{"formula": "orthorhombic SrRu2S5", "sg": "Pmn2_1, No. 31", "xc": "r2SCAN meta-GGA", "E_f [eV/atom]": -1.04}
{"formula": "Ba3SnO", "sg": "Cmcm", "xc": "r2SCAN meta-GGA", "E_f [eV/atom]": -1.43}
{"formula": "monoclinic AlZr2Se6", "sg": "C2/m, No. 12", "xc": "r2SCAN+rVV10", "E_f [eV/atom]": -1.30}
{"formula": "monoclinic SrCaFe2As3P", "sg": "Pm, No. 6", "xc": "r2SCAN meta-GGA", "E_f [eV/atom]": -0.78}
{"formula": "Hf2PNS", "sg": "P3m1", "xc": "r2SCAN+rVV10", "E_f [eV/atom]": -1.71}
{"formula": "rhombohedral Hf6Zr2C", "sg": "R-3m, No. 166", "xc": "r2SCAN meta-GGA", "E_f [eV/atom]": -0.24}
{"formula": "Ba3SrCa4Re8O24", "sg": "P1", "xc": "HSE06 hybrid DFT", "E_f [eV/atom]": -2.08}
{"formula": "cubic Rb2PaCl6", "sg": "Fm-3m, No. 225", "xc": "HSEsol", "E_f [eV/atom]": -2.19}